Nb2TiVO8 in Cm, -0.75% strain applied along the [001] axis / DFT-LDA / unit-cell parameter a 12.29 Å / b lattice parameter 3.858 Å / lattice parameter c 6.477 Å / density ρ 4.663 g/cm³ / mean nearest-neighbor separation 1.878 Å / smallest first-neighbour distance of titanium 1.755 Å
beta-quartz germanium oxide in P6222 / GGA-PBEsol / formation energy -1.5 eV per atom [measured: GeO2 (phase not stated): formation enthalpy = -2.004 eV/atom (298 K)]
ordered WSe1.5S0.5, isolated sheet, uniaxially strained by +2% along a shortest lattice vector / HSE06@PBE / E_vac − E_VBM 5.4 eV
HfMoN2 in P-6m2 / PBEsol+SOC / D(E) averaged from about 0.2 eV below to about 0.2 eV above EF 0.646 states/eV per atom